Computed values

r2SCAN+rVV10 predicts that a Ta_i center in GaSb (gallium antimonide) (remark: the spin is unsure; a lower state may be missing) has a number of unpaired electrons per defect of charge +2 of 3, a number of unpaired electrons per defect of charge 0 of 1, a Ta local moment for q = +2 (PAW sphere) of 1.41 μ_B and a Ta local moment for q = 0 (PAW sphere) of 0.44 μ_B.
rev-vdW-DF2 on r2SCAN+rVV10 geometries predicts that one Mo atom on free-standing pristine monolayer 1H-WSe2, at 4% biaxial tension (remark: not checked against measurements; may not be converged; assumes that the spin changes freely) has a penetration barrier through the sheet from the most stable site of 2.70 eV.
r2SCAN+rVV10 gives Al substituting for Hf at the 180° domain wall on (100) in ferroelectric orthorhombic (Pca2_1) Hf0.5Zr0.5O2 (with the tetragonal pattern reversed and the polar layers in register, cations ordered in planes that alternate along c, charge -1, defect at (0, 0, 0) of the non-polar parent's cell, one defect per 51 Å² of wall) a shortest aluminum bond at the most stable domain-wall position of 1.83 angstrom, a Bader charge of Al at its most stable site at the domain wall of 2.59 e, a smallest Al bond length, lower-energy domain of 1.89 angstrom and a net atomic charge of Al from Bader analysis, preferred domain of 2.59 e.
DD-r2SCAN predicts that Zr on Hf's site next to a vacancy of O in monoclinic HfO2 [P21/c] (on the O site with 4 Hf neighbours at a mean 2.20 Å, net spin 1 μB at charge +1 and 0 μB at charge 0, in a metastable form at charge +1) (remark: such values missed their lab check) has a Franck–Condon shift dFC in charge state +1, from the geometry of charge state 0 of 0.99 eV, a Huang–Rhys factor in charge state +1, starting from the geometry of charge state 0 of 29, an effective harmonic phonon energy of the q = +1 potential energy curve in the +1/0 configuration coordinate diagram of 28 meV, a Franck–Condon shift dFC in charge state 0, from the geometry of charge state +1 of 0.99 eV, a Huang–Rhys factor in charge state 0, starting from the geometry of charge state +1 of 28 and an effective harmonic phonon energy of the q = 0 potential energy curve in the +1/0 configuration coordinate diagram of 28 meV.
TASK on r2SCAN geometries gives 4H-SiC:P (P63mc, [P] = 1.0×10²¹ cm⁻³, 2.08% of Si sites) (periodic neutral impurity centers of 3m symmetry, pseudo-cubic site with a first shell of 4 C, pristine r2SCAN lattice vectors, non-SOC calculation) (remark: not checked against measurements; another form is close in energy, and other methods may prefer it) an EF − EC of 0.376 eV.
B2GP-PLYP-D3(BJ)//ωB97X-D3(BJ) predicts that gaseous Fe(C4H6) (name: (butadiene)iron) (remark: not checked against measurements) has an ionization energy without geometry relaxation of 6.93 eV and a vertical electron affinity of 0.32 eV.
r2SCAN molecular dynamics predicts that a recoiling Ge atom in Ge [Fd-3m] (bonded to 4 Ge, 144-atom cell at 0 K, kicked about 3° off [110], 37° from pointing at a bonded neighbour, on a line that passes 0.2 Å from the Ge atom 4.0 Å ahead) (remark: not checked against measurements; from the kinematics of one head-on collision with a free atom) has an E_min of Xe ions to transfer Ed (any surviving defect) of 33.9 eV and an electron beam energy threshold for any lasting displacement damage of 635 keV.
spin-polarized r2SCAN+rVV10 on geometries relaxed without spin predicts that a short-circuited metal-insulator-metal stack (metal: Pt(111), insulator: wurtzite Al0.67Sc0.33N(0001)) (8 cation planes thick, ordered alloy with zigzag chains of the rarer cation, fcc Pt strained to fit the film, single domain, with 1 N added for each outermost cation at its top interface, polarized toward the top interface) (remark: not checked against measurements; includes any change in the interface's reconstruction) has a ΔE(stoichiometric → N-rich interface), with N taken from N2 at 0 K, uncorrected of 0.66 eV per N added.